Simulation summary

With r2SCAN on rescaled PBEsol geometries, we obtain for (0001) cleavage through a layer of interstitial H in cobalt metal in P6$_{3}$/mmc (H areal density 9.56 nm⁻², i.e. 1 per 2 in-plane primitive cells, uncharged cell, interlayer spacing 1.98 Å at the cut) a change in the relaxed work of separation per H atom (its segregation energy from the crystal to the new surface, negative if it embrittles) of -0.65 eV and a relative change in the relaxed work of separation (from the pure crystal's) of -22.4 %.